Simulation summary

CuO [P42/mmc], Ge substituting for O, 25% Ge | DFT-HSE06 | density of states within about 0.4 eV of the Fermi level 0.015 states/eV per atom